First-principles data

We ran DFT (r2SCAN) on a neutral sulfur vacancy defect (site 5 of 5) in Zn$_{7}$S$_{5}$SeTe (space group R3m) (42-atom cell, from the pure elements) and found that its formation enthalpy is 4.11 eV.

When the V$_{5}$Al$_{2}$(100) surface (space group C2/m) (13.7 Å film) is calculated with PET-OMat-S (machine-learned potential), the surface energy σ is 2.37 J m⁻².

When the ordered Cs$_{0.5}$Rb$_{0.5}$HCl$_{2}$(100) surface (space group I422) (7.2 Å film) is calculated with PET-MAD-S 1.6 (machine-learned potential), the surface energy σ is 0.11 J m⁻².

When Nb$_{9}$Pd$_{25}$Ge$_{2}$ (space group Immm) (middle pair) is calculated with PET-OMAD-S (machine-learned potential), the pair association energy (negative favors association) is -0.045 eV.

We ran DFT (PBEsol) on Y$_{4}$Ag (space group I4/m) and found that its D(E) averaged from about 0.4 eV below to about 0.4 eV above E$_{F}$ is 1.281 states/eV per atom.

We ran PBEsol+DMFT on MnPd$_{6}$Bi (space group P4/mmm) and found that its largest local d moment surviving at long times in the paramagnet is 4.213 μ_B and its instantaneous d-shell moment (maximum over sites) is 4.280 μ_B.

When the CaLa$_{2}$HfO$_{6}$(010) surface (space group P2$_{1}$/c) (9.0 Å film) is calculated with BEEF-vdW, the electron affinity χ is 2.70 eV.

When a neutral indium vacancy defect (site 3 of 4) in In$_{4}$Ga$_{2}$AlAs$_{7}$ (space group R3m) (56-atom cell, from the pure elements) is calculated with hybrid DFT (HSE06) (remark: doubtful: it includes the strain energy of another functional's geometry), the formation enthalpy is 3.99 eV.

When a neutral nickel vacancy defect (site 2 of 4) in Ca$_{3}$LaNi$_{8}$ (space group R3m) (36-atom cell, from the pure elements) is calculated with PET-OMat-S (machine-learned potential), the formation enthalpy is 1.46 eV.

We ran DFT (r2SCAN) on a neutral palladium vacancy defect (site 5 of 7) in Pd$_{14}$ZnAs (space group Amm2) (32-atom cell, from the pure elements) and found that its formation enthalpy is 1.22 eV.

We ran DFT (r2SCAN) on the Fe$_{4}$Pt$_{3}$Ni(110) surface (space group P4/mmm) (7.5 Å film) and found that its surface energy σ is 2.29 J m⁻².

We ran DFT (LDA) on the La$_{3}$NiSi$_{3}$(010) surface (space group Imm2) (6.5 Å film) and found that its workfunction is 3.72 eV.